{"compound": "C8H4N4O2Pb", "space_group": "C2221", "system": "holes", "method": "HSE06 + SOC", "remark": "The holes are so heavy that they may hop rather than move in bands, which the calculation assumes", "Seebeck coefficient S at T = 600 K and doping concentration 1e+18 cm⁻³ [μV/K]": 773, "Seebeck coefficient S at T = 600 K and doping concentration 1e+19 cm⁻³ [μV/K]": 574, "Seebeck coefficient S at T = 600 K and doping concentration 1e+20 cm⁻³ [μV/K]": 376, "Seebeck coefficient S at T = 600 K and doping concentration 1e+21 cm⁻³ [μV/K]": 178}
{"compound": "trigonal Cs3Ca2MgCl9", "space_group": "#164", "system": "300 K", "method": "r²SCAN+rVV10", "lattice thermal conductivity κ_L [W m⁻¹ K⁻¹]": 0.90, "lattice thermal conductivity without isotope scattering [W m⁻¹ K⁻¹]": 0.91, "polycrystalline lattice thermal conductivity (100 nm grain size) [W m⁻¹ K⁻¹]": 0.83, "lattice thermal diffusivity α_L [mm²/s]": 0.66, "constant-volume heat capacity [MJ/(m³ K)]": 1.36, "heat-capacity-weighted anharmonic linewidth-to-frequency ratio in percent": 7.6}
{"compound": "tetragonal AgAlTe2", "space_group": "#122", "system": "300 K", "method": "r²SCAN+rVV10", "cubic-to-harmonic force ratio in percent at classical thermal displacements": 22, "percent 4-phonon contribution to τ⁻¹ of heat-carrying phonons": 26, "coherences' conductivity κ_C as a percentage of total lattice thermal conductivity": 6}
{"compound": "monoclinic Si(PO4)(OH)", "space_group": "#15", "system": "conduction electrons", "method": "HSE06 + SOC", "Seebeck coefficient S at T = 600 K and doping concentration 1e+18 cm⁻³ [μV/K]": -489, "Seebeck coefficient S at T = 600 K and doping concentration 1e+19 cm⁻³ [μV/K]": -294, "Seebeck coefficient S at T = 600 K and doping concentration 1e+20 cm⁻³ [μV/K]": -121}
{"compound": "rhombohedral InGaO3", "space_group": "#148", "method": "r2SCAN", "thermal expansion contribution to the band gap temperature coefficient at room temperature [meV/K]": -0.21, "lattice expansion contribution to the zero-point renormalization of the band gap [meV]": -67, "ΔE_g(300 K) from thermal expansion (incl. zero-point) [meV]": -101}
{"compound": "orthorhombic SrCa2Te3", "space_group": "#71", "method": "r²SCAN+rVV10", "rms displacement u_rms of Sr along [100] at T = 298 K [angstrom]": 0.107, "rms displacement u_rms of Sr along [010] at T = 298 K [angstrom]": 0.101, "√⟨u_c²⟩ of Sr at 298 K [angstrom]": 0.109, "rms displacement u_rms of Ca along [100] at T = 298 K [angstrom]": 0.111, "rms displacement u_rms of Ca along [010] at T = 298 K [angstrom]": 0.116, "√⟨u_c²⟩ of Ca at 298 K [angstrom]": 0.110}
{"compound": "rhombohedral CaZn3(CO3)4", "space_group": "#155", "system": "holes", "method": "HSE06 + SOC", "Seebeck coefficient S at T = 600 K and doping concentration 1e+18 cm⁻³ [μV/K]": 763, "Seebeck coefficient S at T = 600 K and doping concentration 1e+19 cm⁻³ [μV/K]": 564, "Seebeck coefficient S at T = 600 K and doping concentration 1e+20 cm⁻³ [μV/K]": 368, "Seebeck coefficient S at T = 600 K and doping concentration 1e+21 cm⁻³ [μV/K]": 180}
{"compound": "BaMgO2", "space_group": "P4/nmm", "method": "r2SCAN", "frequency ω of the strongest infrared-active mode [cm⁻¹]": 439, "IR intensity of the most intense mode [km/mol]": 868, "IR intensity summed over all modes [km/mol]": 2533, "largest ω_LO among the polar modes [cm⁻¹]": 582}
{"compound": "ThTc2", "space_group": "P63/mmc", "method": "PBEsol + SOC", "phonon energy at 50% accumulation of the 77 K electrical resistivity [meV]": 9.9}
{"compound": "monoclinic Sr2GaGeP", "space_group": "#11", "method": "HSE06 + SOC", "undoped σ/τ along the least conducting axis at room temperature [×10¹⁸ per Ω m s]": 0.00053, "undoped σ/τ along the least conducting axis at 600 K [×10¹⁸ per Ω m s]": 0.058, "undoped σ/τ along the least conducting axis at 900 K [×10¹⁸ per Ω m s]": 0.33}
{"compound": "Sr3AlSb3", "space_group": "Cmce", "method": "r²SCAN and r²SCAN+rVV10", "ε(0)": 15.7}
{"compound": "Ca4ZnO5", "space_group": "I4", "system": "holes", "method": "r²SCAN + SOC", "Seebeck coefficient S at T = 900 K and doping concentration 1e+18 cm⁻³ [μV/K]": 875, "Seebeck coefficient S at T = 900 K and doping concentration 1e+19 cm⁻³ [μV/K]": 677, "Seebeck coefficient S at T = 900 K and doping concentration 1e+20 cm⁻³ [μV/K]": 479, "Seebeck coefficient S at T = 900 K and doping concentration 1e+21 cm⁻³ [μV/K]": 281}
{"compound": "triclinic NaP15", "space_group": "#2", "system": "holes", "method": "HSE06 + SOC", "Seebeck coefficient S at room temperature and doping concentration 1e+18 cm⁻³ [μV/K]": 658, "Seebeck coefficient S at room temperature and doping concentration 1e+19 cm⁻³ [μV/K]": 460, "Seebeck coefficient S at room temperature and doping concentration 1e+20 cm⁻³ [μV/K]": 263, "Seebeck coefficient S at room temperature and doping concentration 1e+21 cm⁻³ [μV/K]": 73}
{"compound": "LaIr3B2", "space_group": "P6/mmm", "method": "r2SCAN", "phonon energy at 50% accumulation of the 77 K electrical resistivity [meV]": 6.4}
{"compound": "CaCrO(AsO4)", "space_group": "C2/c", "system": "at 300 K", "method": "r²SCAN+U", "heat-carrier mean free path (median) [nm]": 16, "median group velocity of heat-carrying phonons [km/s]": 3.6, "median lifetime of heat-carrying phonons [ps]": 3.8}
{"compound": "Cu3Au-type Ni3Sn", "system": "600 K", "method": "r2SCAN", "ω at 50% κ_ph accumulation [cm⁻¹]": 114, "ω at 90% κ_ph accumulation [cm⁻¹]": 193}
{"compound": "orthorhombic Au2(SeO3)2(SeO4)", "space_group": "#36", "method": "r²SCAN+rVV10 and r²SCAN", "dimensionless Fröhlich coupling strength for electrons": 1.18, "electron-polaron binding energy E_b [meV]": 67, "polaron mass for electrons [mₑ]": 0.68, "hole–LO-phonon Fröhlich coupling α_h": 2.67, "binding energy E_pol of a hole polaron [meV]": 154, "polaronic hole mass [mₑ]": 6.0}
{"compound": "Sr4N2Se", "space_group": "Cmcm", "method": "r2SCAN", "maximum phonon wavenumber [cm⁻¹]": 452, "zone-center wavenumber ν_LO of the highest longitudinal mode [cm⁻¹]": 452, "average phonon wavenumber [cm⁻¹]": 171, "θ_D (from mean phonon frequency) [K]": 328, "largest phonon DOS gap [cm⁻¹]": 0, "zero-point energy [meV/atom]": 31.8}
{"compound": "tetragonal Zn2GeTe4", "space_group": "#121", "method": "r²SCAN+rVV10", "constant-volume specific heat capacity at 298 K [J/g·K]": 0.235}
{"compound": "monoclinic Cu2Al2TeSe3", "space_group": "#5", "system": "holes", "method": "r²SCAN + SOC", "peak τ-scaled power factor σS²/τ at room temperature under the constraint abs(S) ≥ 100 μV K⁻¹ [×10¹⁰ W/(m K² s)]": 9.3}
{"compound": "Cu3AsS4", "space_group": "P-43m", "method": "r2SCAN", "Cu–S nearest-neighbor distance [angstrom]": 2.27, "As–S nearest-neighbor distance [angstrom]": 2.30}
{"compound": "monoclinic Na2CeS3", "space_group": "#12", "system": "300 K", "method": "r2SCAN", "lattice thermal conductivity κ_L [W m⁻¹ K⁻¹]": 1.8, "lattice thermal conductivity without isotope scattering [W m⁻¹ K⁻¹]": 1.8, "polycrystalline lattice thermal conductivity (100 nm grain size) [W m⁻¹ K⁻¹]": 1.4, "lattice thermal diffusivity α_L [mm²/s]": 1.1, "constant-volume heat capacity [MJ/(m³ K)]": 1.66, "heat-capacity-weighted anharmonic linewidth-to-frequency ratio in percent": 3.1}
{"compound": "double perovskite Gd2ZnTiO6", "method": "r2SCAN", "magnetic moment [μB per atom]": 0.00}
{"compound": "triclinic BaSb2F12", "space_group": "#2", "system": "conduction electrons", "method": "r²SCAN + SOC", "Seebeck coefficient S at T = 900 K and doping concentration 1e+18 cm⁻³ [μV/K]": -608, "Seebeck coefficient S at T = 900 K and doping concentration 1e+19 cm⁻³ [μV/K]": -410, "Seebeck coefficient S at T = 900 K and doping concentration 1e+20 cm⁻³ [μV/K]": -219, "Seebeck coefficient S at T = 900 K and doping concentration 1e+21 cm⁻³ [μV/K]": -62}